We ran DFT-PBEsol on Pt2Cu3Al3 (P-62m) and found that its electron-phonon resistivity at 300 K is 11.6 μΩ-cm. We ran DFT-r2SCAN on LaNi4Ge (No. 65) and found that its electron-phonon resistivity at 300 K is 27.5 μΩ-cm. We ran DFT-PBEsol on OsB (No. 187) and found that its electron-phonon resistivity at 300 K is 7.5 μΩ-cm. When Ti3CuAl2 (Pm) is calculated with DFT-PBEsol, the electron-phonon resistivity at 300 K is 72.2 μΩ-cm. When ZrIr7 (Fm-3m) is calculated with DFT-r2SCAN, the electron-phonon resistivity at 300 K is 9.3 μΩ-cm. When Nb3B2 (No. 127) (on the lattice of V3B2) is calculated with DFT-PBEsol, the electron-phonon resistivity at 300 K is 5.3 μΩ-cm. We ran DFT-r2SCAN on W2IrCo (No. 123) (on the lattice of W2IrRh) and found that its electron-phonon resistivity at 300 K is 14.0 μΩ-cm. When Mo5W3 (No. 123) is calculated with DFT-PBEsol, the electron-phonon resistivity at 300 K is 5.7 μΩ-cm.